PBEsol+DMFT run on orthorhombic PtCo4Ni3 (Pmm2), -1% isotropic strain within the (010) plane finished: largest paramagnetic-state d-shell local moment at long times = 1.163 μ_B, largest instantaneous d-electron local moment = 1.718 μ_B, quasiparticle mass enhancement = 2.475
PBEsol+DMFT run on orthorhombic TaCo6Ti5 (Cmmm), under 10 GPa pressure finished: largest paramagnetic-state d-shell local moment at long times = 0.401 μ_B, largest instantaneous d-electron local moment = 1.624 μ_B, quasiparticle mass enhancement = 1.524
PBEsol+DMFT run on hexagonal Mn2Ge (P6_3/mmc), +1.5% isotropic strain within the (0001) plane finished: largest paramagnetic-state d-shell local moment at long times = 2.759 μ_B, largest instantaneous d-electron local moment = 3.108 μ_B
PBEsol+DMFT run on rutile-type nickel difluoride finished: largest paramagnetic-state d-shell local moment at long times = 1.933 μ_B, largest instantaneous d-electron local moment = 1.950 μ_B
PBEsol+DMFT run on orthorhombic Ir2PtMn (Pmmm) finished: largest paramagnetic-state d-shell local moment at long times = 2.297 μ_B, largest instantaneous d-electron local moment = 2.889 μ_B
PBEsol+DMFT run on Pt7Ni4 (P-1), +2% biaxial strain in the (010) plane, other dimensions held finished: largest paramagnetic-state d-shell local moment at long times = 0.456 μ_B, largest instantaneous d-electron local moment = 1.064 μ_B, quasiparticle mass enhancement = 1.693
PBEsol+DMFT run on inverse perovskite Ti3AlN, +3% isotropic strain within the (111) plane finished: largest paramagnetic-state d-shell local moment at long times = 0.201 μ_B, largest instantaneous d-electron local moment = 1.610 μ_B, quasiparticle mass enhancement = 1.288
PBEsol+DMFT run on trigonal CaCu2Zn3O6 (P31m) finished: largest paramagnetic-state d-shell local moment at long times = 0.947 μ_B, largest instantaneous d-electron local moment = 0.979 μ_B
PBEsol+DMFT run on Ta5V3N6 (C2/m) finished: largest paramagnetic-state d-shell local moment at long times = 0.379 μ_B, largest instantaneous d-electron local moment = 1.842 μ_B, quasiparticle mass enhancement = 1.302
PBEsol+DMFT run on rhombohedral Nb2AgCo3 (R-3m) finished: largest paramagnetic-state d-shell local moment at long times = 0.420 μ_B, largest instantaneous d-electron local moment = 1.784 μ_B, quasiparticle mass enhancement = 1.476
PBEsol+DMFT run on tetragonal NbCo3 (I4/mmm) finished: largest paramagnetic-state d-shell local moment at long times = 0.428 μ_B, largest instantaneous d-electron local moment = 1.727 μ_B, quasiparticle mass enhancement = 1.652
PBEsol+DMFT run on rhombohedral Co4PtRh3 (R3m), under 10 GPa pressure finished: largest paramagnetic-state d-shell local moment at long times = 0.930 μ_B, largest instantaneous d-electron local moment = 1.674 μ_B, quasiparticle mass enhancement = 2.037
PBEsol+DMFT run on Hf2Mn3Ru (R-3m) finished: largest paramagnetic-state d-shell local moment at long times = 1.030 μ_B, largest instantaneous d-electron local moment = 2.267 μ_B, quasiparticle mass enhancement = 2.014
PBEsol+DMFT run on TaVPd4Ni2 (C222) finished: largest paramagnetic-state d-shell local moment at long times = 0.966 μ_B, largest instantaneous d-electron local moment = 2.181 μ_B, quasiparticle mass enhancement = 1.695
PBEsol+DMFT run on tetragonal YCu2O4 (I4_1/a), +1.5% isotropic strain within the (001) plane finished: largest paramagnetic-state d-shell local moment at long times = 0.330 μ_B, largest instantaneous d-electron local moment = 0.864 μ_B, quasiparticle mass enhancement = 2.151
PBEsol+DMFT run on tetragonal HfV2N (P4/nmm) finished: largest paramagnetic-state d-shell local moment at long times = 0.404 μ_B, largest instantaneous d-electron local moment = 1.915 μ_B, quasiparticle mass enhancement = 1.337
PBEsol+DMFT run on rhombohedral vanadium sesquisulfide (V2S3) (R-3c) finished: largest paramagnetic-state d-shell local moment at long times = 0.819 μ_B, largest instantaneous d-electron local moment = 2.009 μ_B, quasiparticle mass enhancement = 2.042
PBEsol+DMFT run on LuRuZn4 (F-43m) finished: largest paramagnetic-state d-shell local moment at long times = 0.179 μ_B, largest instantaneous d-electron local moment = 1.446 μ_B, quasiparticle mass enhancement = 1.145
PBEsol+DMFT run on tetragonal HfCoAl5 (P4/mmm) finished: largest paramagnetic-state d-shell local moment at long times = 0.000 μ_B, largest instantaneous d-electron local moment = 1.297 μ_B, quasiparticle mass enhancement = 1.072
PBEsol+DMFT run on TlNiAlF6 (P312) finished: largest paramagnetic-state d-shell local moment at long times = 1.931 μ_B, largest instantaneous d-electron local moment = 1.948 μ_B
PBEsol+DMFT run on tetragonal RuIrNi4Al2C (P4/mmm) finished: largest paramagnetic-state d-shell local moment at long times = 0.149 μ_B, largest instantaneous d-electron local moment = 1.486 μ_B, quasiparticle mass enhancement = 1.320
PBEsol+DMFT run on tetragonal TaMoN (P4/nmm), under 3 GPa pressure finished: largest paramagnetic-state d-shell local moment at long times = 0.036 μ_B, largest instantaneous d-electron local moment = 1.708 μ_B, quasiparticle mass enhancement = 1.050
PBEsol+DMFT run on tetragonal Ni4Cu3 (I4/mmm), +1.5% isotropic strain within the (001) plane finished: largest paramagnetic-state d-shell local moment at long times = 0.293 μ_B, largest instantaneous d-electron local moment = 1.014 μ_B, quasiparticle mass enhancement = 2.132
PBEsol+DMFT run on cubic TiCoFe4 (F-43m) finished: largest paramagnetic-state d-shell local moment at long times = 1.233 μ_B, largest instantaneous d-electron local moment = 2.119 μ_B, quasiparticle mass enhancement = 3.007